Calculated properties

Within r2SCAN, the (001) surface of Sn6As4OS in Cm (remark: on the As side of (001), with the saddle 0.10 eV below the gas) is found to have a barrier to splitting gaseous H2O in r2SCAN of 0.00 eV.
The (100) surface of V5S8 in C2/m was studied in r2SCAN (remark: on the second side of (100), O next to V, H to S), where its barrier to splitting gaseous H2O in r2SCAN equals 0.02 eV, its barrier to splitting adsorbed H2O in r2SCAN equals 0.99 eV, its transition-state energy for splitting H2O in r2SCAN equals 0.02 eV and its energy of H2O's fragments side by side in r2SCAN equals -0.60 eV.
Within r2SCAN, the (001) surface of Tl13Sb5O2 in P-1 (remark: on the second side of (001), with the saddle 0.26 eV below the gas) is found to have a barrier to splitting gaseous H2O in r2SCAN of 0.00 eV.
Within r2SCAN, the (100) surface of Nb2ReRuAu2 in Pmma (remark: on (100), with the saddle 0.51 eV below the gas) is found to have a barrier to splitting gaseous H2O in r2SCAN of 0.00 eV.
The (010) surface of Co5Ni3Pt7 in Cmmm was studied in r2SCAN (remark: on (010), next to Pt), where its barrier to splitting gaseous H2O in r2SCAN equals 0.94 eV, its barrier to splitting adsorbed H2O in r2SCAN equals 1.23 eV, its transition-state energy for splitting H2O in r2SCAN equals 0.94 eV and its energy of H2O's fragments side by side in r2SCAN equals 0.36 eV.
The (0001) surface of Zr3Au2C2 in R-3m was studied in r2SCAN (remark: on (0001), next to Au), where its barrier to splitting gaseous H2O in r2SCAN equals 1.21 eV, its barrier to splitting adsorbed H2O in r2SCAN equals 1.47 eV and its transition-state energy for splitting H2O in r2SCAN equals 1.21 eV.
The (001) surface of Ni16Pt16Ge6Si24BAs in P1 was studied in r2SCAN (remark: on the Ge3B side of (001), with the saddle 0.26 eV below the gas), where its barrier to splitting gaseous H2O in r2SCAN equals 0.00 eV.
The (100) surface of Na2PdPtCuAg in P-1 was studied in r2SCAN (remark: on (100), with the saddle 0.17 eV below the gas), where its barrier to splitting gaseous H2O in r2SCAN equals 0.00 eV.
The (111) surface of TcIr3 in Pm-3m was studied in r2SCAN (remark: on (111), nearest to Ir and Tc), where its barrier to splitting gaseous H2O in r2SCAN equals 0.09 eV, its barrier to splitting adsorbed H2O in r2SCAN equals 0.82 eV, its transition-state energy for splitting H2O in r2SCAN equals 0.09 eV and its energy of H2O's fragments side by side in r2SCAN equals -0.54 eV.
Within r2SCAN, the (0001) surface of Ti2NbN4 in P-3m1 (remark: on (0001), with the saddle 0.02 eV below the gas) is found to have a barrier to splitting gaseous H2O in r2SCAN of 0.00 eV.
Within r2SCAN, the (001) surface of Ta3Co2Au3 in P2/m (remark: on (001), next to Au) is found to have a barrier to splitting gaseous H2O in r2SCAN of 1.47 eV, a barrier to splitting adsorbed H2O in r2SCAN of 1.72 eV, a transition-state energy for splitting H2O in r2SCAN of 1.47 eV and an energy of H2O's fragments side by side in r2SCAN of 1.11 eV.
Within r2SCAN, the (0001) surface of Ti3N4 in P-3m1 (remark: on (0001), O next to Ti, H to N and Ti) is found to have a barrier to splitting gaseous H2O in r2SCAN of 0.20 eV, a barrier to splitting adsorbed H2O in r2SCAN of 0.33 eV and a transition-state energy for splitting H2O in r2SCAN of 0.2 eV.
Within r2SCAN, the (0001) surface of MgPt3TlSb in P6_3/mmc (remark: on the MgSb side of (0001), nearest to Mg and Sb) is found to have a barrier to splitting gaseous H2O in r2SCAN of 0.11 eV, a barrier to splitting adsorbed H2O in r2SCAN of 1.02 eV and a transition-state energy for splitting H2O in r2SCAN of 0.11 eV.
The (311) surface of FeNiB in Fmmm was studied in r2SCAN (remark: on (311), O nearest to Fe and Ni, H to B), where its barrier to splitting gaseous H2O in r2SCAN equals 0.17 eV, its barrier to splitting adsorbed H2O in r2SCAN equals 0.70 eV and its transition-state energy for splitting H2O in r2SCAN equals 0.17 eV.
The (100) surface of Co3GeSi2 in P2_1 was studied in r2SCAN (remark: on (100), next to Co), where its barrier to splitting gaseous H2O in r2SCAN equals 0.70 eV, its barrier to splitting adsorbed H2O in r2SCAN equals 1.30 eV and its transition-state energy for splitting H2O in r2SCAN equals 0.7 eV.
Within r2SCAN, the (001) surface of GeSb7 in Pm (remark: on the GeSb3 side of (001), next to Ge) is found to have a barrier to splitting gaseous H2O in r2SCAN of 0.38 eV, a barrier to splitting adsorbed H2O in r2SCAN of 0.60 eV, a transition-state energy for splitting H2O in r2SCAN of 0.38 eV and an energy of H2O's fragments side by side in r2SCAN of -0.83 eV.
The (001) surface of MgRh3Ge2 in Pnma was studied in r2SCAN (remark: on (001), with the saddle 0.14 eV below the gas), where its barrier to splitting gaseous H2O in r2SCAN equals 0.00 eV.
The (001) surface of W7ReSi4 in P4/mmm was studied in r2SCAN (remark: on the second side of (001), with the saddle 0.53 eV below the gas), where its barrier to splitting gaseous H2O in r2SCAN equals 0.00 eV.
Within r2SCAN, the (001) surface of Ge34Sb5 in P-1 (remark: on (001), O next to Ge, H to Sb) is found to have a barrier to splitting gaseous H2O in r2SCAN of 0.11 eV, a barrier to splitting adsorbed H2O in r2SCAN of 0.77 eV, a transition-state energy for splitting H2O in r2SCAN of 0.11 eV and an energy of H2O's fragments side by side in r2SCAN of -0.53 eV.
Within r2SCAN, the (001) surface of B19 WIr in Pmma (remark: on (001), next to Ir and W) is found to have a barrier to splitting gaseous H2O in r2SCAN of 0.13 eV, a barrier to splitting adsorbed H2O in r2SCAN of 0.56 eV, a transition-state energy for splitting H2O in r2SCAN of 0.13 eV and an energy of H2O's fragments side by side in r2SCAN of -0.74 eV.
Within r2SCAN, the (001) surface of Co2Ni3Pt9 in P2/m (remark: on (001), next to Pt) is found to have a barrier to splitting gaseous H2O in r2SCAN of 0.95 eV, a barrier to splitting adsorbed H2O in r2SCAN of 1.18 eV, a transition-state energy for splitting H2O in r2SCAN of 0.95 eV and an energy of H2O's fragments side by side in r2SCAN of 0.91 eV.
Within r2SCAN, the (0001) surface of Sc5Hf6N12 in P-3m1 (remark: on (0001), O nearest to Hf, H to N) is found to have a barrier to splitting gaseous H2O in r2SCAN of 0.05 eV, a barrier to splitting adsorbed H2O in r2SCAN of 0.42 eV and a transition-state energy for splitting H2O in r2SCAN of 0.05 eV.
Within r2SCAN, the (010) surface of Co2MoN3 in Imm2 (remark: on (010), with the saddle 0.61 eV below the gas) is found to have a barrier to splitting gaseous H2O in r2SCAN of 0.00 eV.
Within r2SCAN, the (001) surface of MgRuRhIrGeSi in Pnma (remark: on (001), with the saddle 0.11 eV below the gas) is found to have a barrier to splitting gaseous H2O in r2SCAN of 0.00 eV.